Simulation summary

| Crystal | Symmetry | Case | Method | Remark | Result |
|---|---|---|---|---|---|
| monoclinic hafnium(IV) oxide | - | $\mathrm{S_{O}}$-$\mathrm{v_{Hf}}$, charge -1, spin 1/2, on the O site with 3 Hf at a mean 2.08 Å, about C1 symmetry, nucleus: O with 3 Hf at 2.06 to 2.11 Å, 3.11 Å from the atom with the most spin | r²SCAN on HSE06 geometries | this charge is never the stable one; in a test radical the isotropic part was over 25% off the all-electron value | isotropic ¹⁷O hyperfine coupling a -15.2 MHz; axial ¹⁷O hyperfine coupling b (A∥ = a + 2b) -5.51 MHz |
| ScAl | No. 221 | vacancy-mediated magnesium diffusion, replacing aluminum, with an aluminum-site vacancy as its partner | PBEsol on r²SCAN geometries | not checked against measurements | solute-vacancy binding energy (positive if they attract) 0.00 eV |
| HfSiO4 | I41/amd | Bi on Hf's site, net spin 0 μB at charge +1 and 1 μB at charge 0 | DD-r²SCAN + one-dimensional multiphonon theory with HSE06 coupling | other routes probably dominate; depends on where the coupling is taken; such values missed their lab check badly, and real capture can be far faster | direct multiphonon capture cross-section at 300 K (hole capture at charge 0) 1.2e-22 cm² |
| bare WC(0001), ending in W | - | ordered monolayer of the thiol C6H6S (R-SH → RS* + ½ H2, R = phenyl), 4.55 molecules per nm², 2 per cell | optB88-vdW on rev-vdW-DF2 geometries | this kind of calculation missed its lab check; such changes were mostly too negative; noisy by about 0.05 eV | change in work function on coating -2.13 eV |
| diamond cubic elemental silicon | - | $\mathrm{Bi_{Si}}$-$\mathrm{Si_{i}}$, M$_{tot}$ = 0 μ_B at q = +3, M$_{tot}$ = 1 μ_B at q = +2 | DFT-HSE06 | one charge is never the lowest (negative U); the pair isn't bound at some charges | mass-weighted displacement ΔQ between the charge states (+3/+2) 2.76 amu^½ Å; largest displacement of an atom between the charge states (+3/+2) 0.44 Å |
| wurtzite aluminium nitride | No. 186 | point defect $\mathrm{Co_{Al}}$, charge 0, spin 2, about Cs symmetry, nucleus: Co with 4 N at 1.93 to 1.96 Å, part of the defect and with the most spin | r²SCAN on HSE06 geometries | - | net spin on the atom (in its Voronoi cell) 2.895 electrons |
| Ru(acac) adsorbed on Al-terminated RuAl(100) precovered with 7.4 Al per nm² | - | 1.61 nm² cell, acac: acetylacetonate | optB88-vdW//rev-vdW-DF2 | the same calculation in rev-vdW-DF2 missed its lab check on clean surfaces; the surface itself rearranges | formation energy (against Ru(s), CH4(g), H2O(g) and H2(g)) 2.64 eV |
| clean Mo(110) surface | - | loss peak (mostly the Si-H stretch of SiH bonded to three Mo) in the infrared difference spectrum (after less before, reacting groups only, field normal to the surface, 20 cm-1 line width) of the step SiH3* → SiH2* + H* (earlier: SiH4 dissociates at its bond to H), slab model with a cell area of 1.1 nm² | r²SCAN+rVV10 | such values missed their lab check in r2SCAN+rVV10; the product may have lower forms | harmonic wavenumber 2200 cm-1 |
| bare α-Al2O3(0001) | - | reaction SiH2(NEt2)2 → SiH2(NEt2)* + NEt2* (dissociative adsorption), computational cell spanning 1.37 nm^2 | r²SCAN+rVV10 | - | highest occupied level of the slab (before the step, relative to vacuum) -6.70 eV; lowest unoccupied level of the slab (before the step, relative to vacuum) -1.34 eV; change in the cell's outward dipole (with the products adsorbed, from the surface before the step) -0.36 e Å |
| amorphous ternary oxide containing indium and gallium in a mole ratio of 1 to 1 | - | In atom (bonded to 6 O; 3.14 Å from the defect) at an O vacancy (charge +2; the missing O was bonded to 1 In and 2 Ga; nearest metals Ga at 1.8 Å, Ga at 2.3 Å, In at 2.5 Å, In at 3.1 Å and In at 3.4 Å) | HSE06 on r²SCAN geometries | such values missed their lab check, which had only other elements; a learned potential made the glass | quadrupole coupling C_Q of ¹¹⁵In -258 MHz |
| amorphous In-Zn oxide (In:Zn = 1:2) | - | In atom (bonded to 5 O and 1 H; to 5 O without the defect; 1.96 Å from the defect) at interstitial H (charge -1; as H on metal; nearest metals Zn at 1.8 Å, In at 2.0 Å, Zn at 2.8 Å, Zn at 3.0 Å and In at 3.0 Å) | HSE06 on r²SCAN geometries | such values missed their lab check, which had only other elements; a learned potential made the glass; usually not the lowest form at this charge | quadrupole coupling C_Q of ¹¹⁵In -130 MHz |
| single W adatom on Ta(110) with Mo in a quarter of its top layer | - | - | r²SCAN+rVV10 | not checked against measurements; the added element's arrangement is assumed | hopping diffusion barrier in the easiest direction 1.332 eV; barrier for exchange with a surface atom 1.916 eV |
| amorphous In-Ga-Zn oxide (In:Ga:Zn = 2:3:1) | - | O atom (bonded to 2 In and 2 Ga at 1.84 to 2.29 Å), defect-free, quenched sample 6 | HSE06 on r²SCAN geometries | such values missed their lab check; a learned potential made the glass | quadrupole coupling C_Q of ¹⁷O 3.95 MHz |
| near-interfacial O_i defect in an a-Al$_2$O$_3$/a-InGaZn$_4$O$_7$ stack | - | 4.3 Å into the amorphous InGaZn4O7 from interface 1, bonded to 1 Ga + 1 In + 2 Zn at charge 0, bonded to 2 Al + 1 In + 1 Zn at charge -2, Fermi level at the VBM of amorphous InGaZn4O7, against O2 molecules | DFT-r2SCAN | one site in one model; its depth differs with its charge; not checked against measurements | formation energy (charge -1) 2.03 eV |
| ZnInGaO4 | R3m | Ta on In's site, ordered model, charge +2, no free-carrier scattering, 1e20 defects/cm³ | PBEsol (partly with r²SCAN force constants) + T-matrix and Boltzmann transport | the same calculation in r2SCAN missed its lab check on dopants that give free carriers; the defect's scattering is probably a little low; the real, disordered material conducts heat much less well | lattice thermal conductivity at 300 K (along c) 14.4 W/(m K) |
| isolated-molecule reaction SbCl$_3$(thf) + e⁻ → [SbCl$_2$(thf)]⁺ + Cl + 2 e⁻ | - | thf: tetrahydrofuran | PBE0-D3(BJ)//ωB97X-D3(BJ) | not checked against measurements | thermochemical threshold energy at 0 K 9.84 eV |
| α-cristobalite SiO2(101) with 4.9 single silanols per nm² | - | reaction O-SiHMe(OEt)* + O3 → O-SiMe(OEt)(OOOH)* (oxidant's insertion; following O-H* + SiHMe(OEt)2 → O-SiHMe(OEt)* + EtOH; the grafted Si is bonded to one O of the surface), 1.63 nm² cell | r²SCAN+rVV10 | - | length of the new Si-O bond in the product 1.69 Å; length of the new H-O bond in the product 0.98 Å |
| a free-standing (001) film of 6 cation layers cut from antipolar orthorhombic (Pbca) Hf0.5Zr0.5O2 | - | indexed on a 10.0 × 5.2 × 5.1 Å cell, Hf and Zr in alternate planes, bare, doped with 1 La for Hf and 1 interstitial H per 53 Å² cell, dopants in the outermost cation layer | one-shot HSE06 on r²SCAN+rVV10 orbitals and geometries | not checked against measurements; includes a lasting rearrangement of the host; the k-mesh can miss a band edge | ionisation energy (face near the dopants) 7.37 eV; ionisation energy (far face) 7.84 eV; electron affinity (face near the dopants) 2.25 eV; electron affinity (far face) 2.71 eV; calculated band gap (counting any surface states) 5.12 eV |
| CdI$_2$-structured CaBr$_2$ homobilayer in antiparallel AbC AcB stacking | - | stacking notation starts at the bottom, capitals mark anions | rev-vdW-DF2 with spin-orbit coupling | not checked against measurements | valence band maximum relative to the vacuum above (at 0.12 of the way from Γ to K) -7.477 eV; share of the valence band maximum on layer 1 from the bottom 46 %; share of the valence band maximum on layer 2 from the bottom 54 %; conduction band minimum relative to the vacuum above (at M) -2.908 eV; share of the conduction band minimum on layer 1 from the bottom 71 %; share of the conduction band minimum on layer 2 from the bottom 29 % |
| amorphous ternary oxide containing gallium and zinc in a mole ratio of 1 to 1 | - | O atom (bonded to 1 Ga and 2 Zn; to 1 Ga and 3 Zn without the defect; 3.24 Å from the defect) at an O vacancy holding one H (charge -1; as H on metal; the missing O was bonded to 1 Ga and 2 Zn; nearest metals Zn at 1.5 Å, Zn at 2.1 Å, Ga at 2.7 Å, Ga at 2.9 Å and Ga at 3.4 Å) | HSE06 on r²SCAN geometries | such values missed their lab check; a learned potential made the glass; metals trap two of the electrons | quadrupole coupling C_Q of ¹⁷O 3.59 MHz |
| SiH$_3$Cl/C54-TiSi$_2$(111) (Si termination, I precoverage 5.9 nm⁻²) | - | periodic surface cell of 1.36 square nanometres | rev-vdW-DF2 | this method missed its lab check on clean surfaces; the layer has a lower arrangement that the search missed | adsorption energy (negative if bound) -0.33 eV |
| gas-phase oxidative addition WCp2 + GeH4 → WH(GeH3)Cp2 | - | - | PW6B95-D3(BJ)//ωB97X-D3(BJ) | the same calculation in ωB97M-V missed its lab check on activation energies; spin-contaminated; strong spin-orbit coupling is left out | activation enthalpy at 298 K (from separated reactants, singlet path) 16.3 kJ/mol |
| hydroxylated anatase TiO$_2$(001) with 4.7 terminal OH/nm² | - | reaction O-H* + TiBr4 → O-TiBr3* + HBr (first ligand exchange), 1.28 nm² simulation cell | RPBE//r²SCAN+rVV10 | r2SCAN+rVV10 missed its lab check on barriers; a lower path may exist; other bonds change too | activation barrier (from the adsorbed state) 1.14 eV; overall barrier (largest rise from any state to a later one, desorption included) 1.59 eV |
| 4H-carborundum | No. 186 | $\mathrm{C_{Si}}$-$\mathrm{Ti_{Si}}$, 4H polytype, charge 0, on the Si site with 4 C at 1.88 to 1.89 Å, atom: Ti with 4 C at 1.99 to 2.04 Å, part of the defect | DFT-r2SCAN | - | Bader charge of Ti (ground state) 1.76 e |
| diamond-cubic germanium | - | $\mathrm{C_{Ge}}$-$\mathrm{H_{i}}$, at the measured lattice, charge 0, spin 1/2, about C3v symmetry, nucleus: H with 1 C at 1.11 Å, part of the defect, 2.17 Å from the atom with the most spin | DFT-HSE06 | - | isotropic ¹H hyperfine coupling a -24.1 MHz; axial ¹H hyperfine coupling b (A∥ = a + 2b) 18.4 MHz; net spin on the atom (in its Voronoi cell) 0.137 electrons; net s spin on the atom (in its PAW sphere) -0.005 electrons; net p spin on the atom (in its PAW sphere) 0.010 electrons |
| protonolysis reaction VOCl$_3$(g) + HI(g) → VOCl$_2$I(g) + HCl(g) | - | - | r²SCAN-D4//ωB97X-D3(BJ) | the same calculation in ωB97M-V missed its lab check on activation energies | activation enthalpy at 298 K (from separated reactants, singlet path) 53.6 kJ/mol |
| the reaction HCOOH* → HCOO* + H* on Ru(0001) precovered with 4.9 C2H5 per nm² | - | 1.02 nm² cell | rev-vdW-DF2 | this method missed its lab check on clean surfaces' barriers; the layer has a lower arrangement that the search missed; the search may have missed a lower arrangement of the layer | activation barrier from the adsorbed reactant 0.29 eV; reverse activation barrier from the separately adsorbed products 1.59 eV; energy of the transition state less that on the clean surface, both relative to the gas 0.12 eV |
| GeH$_3$–SiH$_3$ + H$_3$O⁺(aq) (Ge–Si acid hydrolysis, SiGe cluster model) | - | 3 additional explicit water molecules, 1 M etchant, direct pathway without adduct formation | ωB97M-V/SMD//B3LYP-D4 | this method missed its lab check; the change with temperature is unreliable; ωB97M-V's barriers for Ge and SiGe are far above those from measured etch rates | Gibbs energy barrier at 80 °C (largest rise from the reactants or any minimum reached first) 212.9 kJ/mol; log10 of the Eyring rate per bond in s⁻¹ (80 °C, 1 mol/L of etchant) -18.6; Gibbs energy barrier at 160 °C (largest rise from the reactants or any minimum reached first) 226.1 kJ/mol; log10 of the Eyring rate per bond in s⁻¹ (160 °C, 1 mol/L of etchant) -14.3 |
| the gas-phase reaction MoCp2 + SiH3OH → MoH(OSiH3)Cp2 | - | second reactant: a molecular model of a lone silanol, in its smallest model; surface modeled: silica | ωB97M-V//ωB97X-D3(BJ) | not checked against measurements | Gibbs energy of reaction at 200 °C and 1 bar -5.5 kJ/mol; Gibbs energy of reaction at 300 °C and 1 bar 14.0 kJ/mol; Gibbs energy of reaction at 400 °C and 1 bar 33.4 kJ/mol |
| AlCl3 adsorbed on Al/Rh-terminated RhAl(110) precovered with 11.9 F per nm² | - | 1.01 nm² cell | RPBE//rev-vdW-DF2 | the same calculation in rev-vdW-DF2 missed its lab check on clean surfaces; the surface itself rearranges; the layer rearranges into a lower form than its reference; an adsorbed state may be short-lived; it may split as it lands; may include a further rebuilding of the surface; it binds differently on the clean surface | change in adsorption energy from the clean surface (positive if weaker) 1.09 eV |
| niobium(III) nitride | No. 187 | $\mathrm{Ge_{i}}$ migration | RPBE on r²SCAN geometries | not checked against measurements | migration barrier (within the (001) plane) 2.43 eV; upper bound on the migration barrier (in all three dimensions) 3.65 eV; solution energy at the highest saddle (against bulk Ge) 11.54 eV; energy of the true interstitial above the lowest form, where it takes a host atom's site 1.76 eV; migration barrier as a true interstitial, never resting on a host atom's site 1.70 eV |
| zincblende Si$_{0.5}$Ge$_{0.5}$ | - | $\mathrm{P_{Ge}}$-$\mathrm{O_{i}}$, an ordered alloy, charge -1, C2v symmetry, local vibrational mode: the 2nd highest of 8 | DFT-r2SCAN | - | share of the mode's kinetic energy (on the defect's O) 0.49; share of the mode's kinetic energy (on a Si 1.72 Å from the defect's O, the higher in share of 2 such) 0.21; share of the mode's kinetic energy (on a Si 1.72 Å from the defect's O, the lower in share of 2 such) 0.21; share of the mode's kinetic energy (on the defect's P) 0.07; angle of the motion from a ⟨100⟩ direction (for the defect's O) 0 degrees |